At the r²SCAN+rVV10 level, Ni(O2)2(SO4)2 [P-1] shows a smallest oxygen–oxygen separation d_min of 1.20 angstrom, a shortest S–O distance of 1.42 angstrom and a shortest Ni–O distance of 1.88 angstrom. According to r²SCAN, monoclinic As4 Hf2 Ni1 Pd3 Ti1 [Pm, #6] has a shortest Ni–As distance of 2.39 angstrom, a shortest Pd–As distance of 2.48 angstrom, a shortest Ti–As distance of 2.49 angstrom and a shortest Hf–As distance of 2.71 angstrom. At the r²SCAN+rVV10 level, triclinic C16H12BrMnN2O3S [P-1, #2] shows a shortest Mn–Br distance of 2.56 angstrom. According to r²SCAN+rVV10, triclinic C13H11Cl2N [P-1, #2] has a shortest C–H distance of 1.08 angstrom, a shortest C–N distance of 1.32 angstrom, a smallest carbon–carbon separation d_min of 1.37 angstrom and a shortest C–Cl distance of 1.74 angstrom. At the r²SCAN level, BaSrAl4 [F-43m] shows a smallest aluminum–aluminum separation d_min of 2.96 angstrom, a shortest Ba–Al distance of 3.48 angstrom and a shortest Sr–Al distance of 3.48 angstrom. According to r²SCAN, orthorhombic Co1 Ni2 Y2 [Immm, #71] has a shortest Co–Ni distance of 2.40 angstrom and a shortest Y–Ni distance of 2.90 angstrom. According to r²SCAN+rVV10, orthorhombic La3 Te1 [Pnma, #62] has a shortest La–Te distance of 3.27 angstrom. At the r²SCAN level, Hf6CoRh5 [Cmmm] shows a shortest Hf–Co distance of 2.79 angstrom and a shortest Hf–Rh distance of 2.79 angstrom. According to r²SCAN, monoclinic C4 Nb3 Sc2 [C2/m, #12] has a shortest Nb–C distance of 2.12 angstrom and a shortest Sc–C distance of 2.24 angstrom. At the r²SCAN level, orthorhombic Ca1 Ni1 Rh1 [Imma, #74] shows a smallest nickel–nickel separation d_min of 2.52 angstrom, a shortest Ni–Rh distance of 2.58 angstrom and a shortest Ca–Ni distance of 2.99 angstrom. According to r²SCAN, monoclinic Cd1 La1 O3 Rb1 [P2_1/m, #11] has a shortest Cd–O distance of 2.08 angstrom, a shortest La–O distance of 2.38 angstrom and a shortest Rb–O distance of 2.76 angstrom. According to r²SCAN+rVV10, triclinic C13H10ClNO2 [P-1, #2] has a shortest H–O distance of 1.01 angstrom, a shortest H–N distance of 1.02 angstrom, a shortest C–H distance of 1.08 angstrom, a shortest C–O distance of 1.25 angstrom, a shortest C–N distance of 1.37 angstrom and a smallest carbon–carbon separation d_min of 1.38 angstrom. At the r²SCAN level, rhombohedral Ir1 Rh3 Y2 [R-3m, #166] shows a smallest rhodium–rhodium separation d_min of 2.65 angstrom, a shortest Rh–Ir distance of 2.66 angstrom and a shortest Y–Ir distance of 3.11 angstrom. At the r²SCAN level, orthorhombic Ga1 V8 [Fmmm, #69] shows a smallest vanadium–vanadium separation d_min of 2.50 angstrom and a shortest V–Ga distance of 2.64 angstrom. At the r²SCAN level, PdBe12 [I4/mmm] shows a smallest beryllium–beryllium separation d_min of 2.09 angstrom and a shortest Pd–Be distance of 2.53 angstrom. According to r²SCAN+rVV10, tetragonal Br2 Cs2 I2 Mg1 [I4/mmm, #139] has a shortest Mg–Br distance of 2.65 angstrom, a shortest Mg–I distance of 2.90 angstrom and a shortest Cs–Br distance of 3.54 angstrom. At the r²SCAN level, tetragonal Nb1 O1 Sc2 Zr1 [P4/mmm, #123] shows a shortest Sc–O distance of 2.17 angstrom, a shortest Zr–O distance of 2.31 angstrom and a shortest Zr–Nb distance of 3.07 angstrom. At the r²SCAN level, half-Heusler TiNiSn shows a shortest Ni–Sn distance of 2.56 angstrom and a shortest Ti–Ni distance of 2.56 angstrom. At the r²SCAN level, orthorhombic Co5 Pt1 Sc6 [Cmmm, #65] shows a shortest Sc–Co distance of 2.71 angstrom and a shortest Sc–Pt distance of 2.77 angstrom. At the r²SCAN level, tetragonal B2 Nb5 Zn1 [I4/mcm, #140] shows a smallest boron–boron separation d_min of 1.97 angstrom, a shortest Nb–B distance of 2.40 angstrom and a shortest Nb–Zn distance of 2.69 angstrom. At the r²SCAN level, rhombohedral Li6 O6 Rb1 Ta1 [R-3m, #166] shows a shortest Li–O distance of 1.95 angstrom, a shortest Ta–O distance of 2.02 angstrom and a shortest Rb–Li distance of 2.96 angstrom. According to r²SCAN, cubic Ag1 In2 S4 [Fd-3m, #227] has a shortest Ag–S distance of 2.48 angstrom and a shortest In–S distance of 2.62 angstrom. According to r²SCAN, Sc14MgHf [P4/mmm] has a shortest Sc–Hf distance of 3.21 angstrom, a smallest scandium–scandium separation d_min of 3.22 angstrom and a shortest Sc–Mg distance of 3.29 angstrom. At the r²SCAN level, trigonal Cd1 O6 Ti1 U1 [P-31c, #163] shows a shortest Ti–O distance of 1.96 angstrom, a shortest U–O distance of 2.08 angstrom and a shortest Cd–O distance of 2.34 angstrom.